Formula	Symmetry	Functional	Remark	Energy of mixing from WMoRuNi and WNbRuNi in the Pmmm structure [meV/atom]
Ni₃Ru₃Mo₂NbW₃	P1̄	LDA	doubtful: it includes the strain energy of another functional's geometry	-3.594